Compound  System  Functional  Remark  Result
β-Ga2O3  beryllium–lithium complex (Be_Ga–Li_i), charge +1, spin 1/2, on the Ga site with 4 O at a mean 1.84 Å, about Cs symmetry, nucleus: O with 1 Be at 1.56 Å and 2 Ga at 1.83 to 1.94 Å, 2.93 Å from the atom with the most spin, mean of 2 alike  DD-PBE0 on HSE06 geometries  -  isotropic ¹⁷O hyperfine constant A_iso -3.50 MHz; anisotropic ¹⁷O hyperfine coupling constant b (A∥ = a + 2b) -4.25 MHz; oxygen-17 quadrupole coupling constant (QCC) 5.18 MHz; atomic spin population (Voronoi partitioning) 0.022 electrons
adsorbate-free Si(001)-(2x1)  band of the scissor of GeH2 bonded to Ge (mixed with the scissor of GeH2 bonded to two Ge; one mode per cell) at the reacting site after the step Ge2H6(g) → Ge2H5* + H* (at the two atoms of one dimer (bare Ge and bare Ge)), 2.4 nm² cell  r²SCAN+rVV10  the product may have lower forms  relative contribution of the named vibration to the band 73 %